DFT-LDA predicts that the WMoGeSi3 (0 1 0) surface (space group Amm2) (t_film = 4.6 Å) (remark: doubtful: it includes the strain energy of another functional's geometry) has a surface energy γ of 2.4 J m⁻².

r²SCAN predicts that the Ti3Pd5 (1 1 0) surface (space group P4/mmm) (t_film = 9.3 Å) (remark: doubtful: it includes the strain energy of another functional's geometry) has a surface energy γ of 1.7 J m⁻².